crystal, symmetry, system, method, result
CsFeI3, C2/c, -, r²SCAN+U+rVV10, energy above the convex hull 0.0 meV atom⁻¹; crystal density 4.90 g cm⁻³; formation energy E_f calculated with spin–orbit coupling (SOC) -0.987 eV atom⁻¹
CuCo2(AsO4)2, P-1, -, r²SCAN+U, upper limit of the phonon spectrum 904 cm⁻¹; frequency of the uppermost LO branch as q → 0 897 cm⁻¹; phonon band centre 387 cm⁻¹; ΘD from the first moment of the phonon DOS 743 K; maximum phonon gap 166 cm⁻¹; zero-point energy 72.0 meV atom⁻¹
Cu3POSe3, Cm, -, r2SCAN, NLO coefficient d_powder 75.4 pm/V; max. d_SHG (all polarizations parallel) 148 pm/V; Miller's rule coefficient Δ 0.147 pm/V
SrCu3Mn4O12, Im-3, at 600 K, r²SCAN+U, lattice heat conductivity 8.3 W/m-K; κ_lat without phonon-isotope scattering 8.3 W/m-K; lattice contribution to the thermal conductivity with 100 nm grains 5.8 W/m-K; lattice component of thermal diffusivity 2.0 mm²/s; volumetric heat capacity at constant volume 4.04 MJ/(m³ K); specific-heat-weighted anharmonic phonon linewidth in percent of frequency 2.3